DFT results

methylated a-SiO$_{2}$ (SiOCH model, 2.8 Si-CH$_{3}$/nm², 1.4 OH/nm²) after the reaction O-H* + MoF$_{6}$ → O-MoF$_{5}$* + HF, H2 adsorbed, 1.45 nm² cell; HSE06-D3(BJ)//r²SCAN+rVV10 (remark: not checked against measurements; one patch of a glass that a learned potential made; the slab may have a lower form); molecular adsorption energy (negative if bound): -0.12 eV